Calculated properties

Fe15Cr2Sm2 [R-3m, rhombohedral] by DFT (r2SCAN) => volume 13.9 Å³/atom
TaInCa2O6 [P2_1/c, monoclinic] by Boltzmann equation in the hybrid HSE06 => share of the lattice thermal conductivity that is tunnelling between modes at 300 K by the Boltzmann equation in HSE06 12.37 %, ratio of the best direction's lattice thermal conductivity to the worst's at 300 K by the Boltzmann equation in HSE06 1.15, lattice thermal conductivity in its worst direction at 300 K by the Boltzmann equation in HSE06 4.37 W/(m K), mean width of the phonons, as a share of their frequency, at 300 K by the Boltzmann equation in HSE06 2.53 %, mean lattice thermal conductivity in HSE06 at 300 K 4.7 W/(m K)
Nb2Sn [I4/mmm] by DFT (r2SCAN) => volume 19.1 Å³/atom
WTi3N6 [Cmc2_1, orthorhombic], temperature: 300, grain: 20, mass of: Ti, mass: 91.2 by Boltzmann equation in r2SCAN, with Ti's mass set to 91.2 => mean lattice thermal conductivity at 300 K by the Boltzmann equation in r2SCAN, with one element's mass changed 4.67 W/(m K), lattice thermal conductivity in its best direction at 300 K by the Boltzmann equation in r2SCAN, with one element's mass changed 6.20 W/(m K), lattice thermal conductivity in its worst direction at 300 K by the Boltzmann equation in r2SCAN, with one element's mass changed 2.30 W/(m K), ratio of the best direction's lattice thermal conductivity to the worst's at 300 K by the Boltzmann equation in r2SCAN, with one element's mass changed 2.70, mean lattice thermal conductivity with one isotope of each element at 300 K by the Boltzmann equation in r2SCAN, with one element's mass changed 4.69 W/(m K), mean width of the phonons, as a share of their frequency, at 300 K by the Boltzmann equation in r2SCAN, with one element's mass changed 2.44 %
Sc2Mg2Ag [I4/mmm] by revTPSS => net magnetic moment 0.00 μB/atom
stannite SnHgCu2Te4 by r2SCAN, at 300 K with vibrations => volume at 300 K with vibrations by r2SCAN 30.59 Å³ per atom
HgCuAgSiS4 [Pc, monoclinic] by r2SCAN+rVV10 => bulk modulus 73 GPa
KBrO4(0 0 1) [Pnma, orthorhombic] by DFT (r2SCAN) => ionization energy 8.19 eV
AlScO3 [R-3, rhombohedral], temperature: 300 by Boltzmann equation in r2SCAN => mean lattice thermal conductivity in r2SCAN at 300 K 15.1 W/(m K), lattice thermal conductivity in its worst direction at 300 K by the Boltzmann equation in r2SCAN 14.95 W/(m K), ratio of the best direction's lattice thermal conductivity to the worst's at 300 K by the Boltzmann equation in r2SCAN 1.02, mean width of the phonons, as a share of their frequency, at 300 K by the Boltzmann equation in r2SCAN 1.36 %, share of the lattice thermal conductivity that is tunnelling between modes at 300 K by the Boltzmann equation in r2SCAN 3.99 %
Zn3Fe [Pm-3m, cubic] by DFT (r2SCAN) => density 8.04 g/cm³, energy above competing phases 2 meV/atom, cohesive energy 2.29 eV/atom, states at Fermi level 0.35 per eV per atom
CrNi2Se4 [C2/m, monoclinic] by DFT (r2SCAN) => net magnetic moment 0.00 μB/atom
PrMo2Si2C [P4/mmm], (112) surface by DFT (r2SCAN) => surface energy 1.81 J/m2
Sn2Pd2NbSc [R3m, rhombohedral], temperature: 300, mass of: Pd, mass: 58.7 by Boltzmann equation in r2SCAN, with Pd's mass set to 58.7 => share of the lattice thermal conductivity that is tunnelling between modes at 300 K by the Boltzmann equation in r2SCAN, with one element's mass changed 0.61 %, share of the heat-carrying phonons' scattering that is by four-phonon collisions at 300 K by the Boltzmann equation in r2SCAN, with one element's mass changed 3.2 %, free path beyond which half of the heat is carried at 300 K by the Boltzmann equation in r2SCAN, with one element's mass changed 100.9 nm, lattice thermal conductivity along a at 300 K by the Boltzmann equation in r2SCAN, with one element's mass changed 13.23 W/(m K), lattice thermal conductivity along b at 300 K by the Boltzmann equation in r2SCAN, with one element's mass changed 13.23 W/(m K), lattice thermal conductivity along c at 300 K by the Boltzmann equation in r2SCAN, with one element's mass changed 11.22 W/(m K)
AlFeRh2 [Fm-3m, cubic] by G0W0 from PBEsol => lifetime of electrons at 2 eV by G0W0 from PBEsol 2.8 fs, inelastic mean free path of electrons at 2 eV by G0W0 from PBEsol 3.0 nm, inelastic mean free path of electrons at 5 eV by G0W0 from PBEsol 1.3 nm, lifetime of holes at 2 eV by G0W0 from PBEsol 6.2 fs, inelastic mean free path of holes at 2 eV by G0W0 from PBEsol 1.5 nm, ratio of majority to minority electrons' paths at 2 eV by G0W0 from PBEsol 5.4
orthorhombic Cu3Ge by r2SCAN, from the optical spectrum => plasma energy of the free electrons 7.06 eV
ZrTa3C4 [R-3m], spin-orbit: if heavy by the Boltzmann equation for a metal (on r2SCAN's electron-phonon coupling, with PBEsol's spin-orbit correction) => phonon-limited resistivity at 300 K 26.36 μΩ cm, phonon-limited resistivity at 300 K along the best direction in r2SCAN, with any correction for spin-orbit coupling 25.72 μΩ cm, ratio of the highest to the lowest resistivity by direction in r2SCAN, with any correction for spin-orbit coupling 1.04, mean free path of electrons at 300 K in r2SCAN, with any correction for spin-orbit coupling 4.1 nm, Drude lifetime of the electrons at 300 K in r2SCAN, with any correction for spin-orbit coupling 4.8 fs, resistivity at 300 K of a square wire 8 nm wide in r2SCAN, with any correction for spin-orbit coupling 40.4 μΩ cm
LuNi4As2 [P42/mnm], (210) surface, no spin by DFT (r2SCAN) => work function 3.89 eV
ZrSc2Te4 [C2/m, monoclinic] by r2SCAN, at 300 K with vibrations => volume at 300 K with vibrations by r2SCAN 29.02 Å³ per atom
pyrochlore Hf2Y2O7 by hybrid DFT (HSE06) => theoretical least direct gap 4.80 eV, density 7.53 g/cm³, energy above competing phases 38 meV/atom
YBiO4 [P21/c] by DFT (r2SCAN) => volume 13.1 Å³/atom
Ti4ScN5(3 1 0) [I4/m, tetragonal] by DFT (r2SCAN) => work function 2.53 eV
Ga2FeMn [I4/mmm, tetragonal] by r2SCAN, with independent particles => film's extinction coefficient k at 365 nm 2.95, film's refractive index n at 365 nm 3.19
AuPt2Mn [P4/mmm, tetragonal] by DFT (r2SCAN) (remark: the magnetic order is undecided) => net magnetic moment 1.12 μB/atom
AlS [R3m] by DFT (r2SCAN) => static dielectric constant 6.8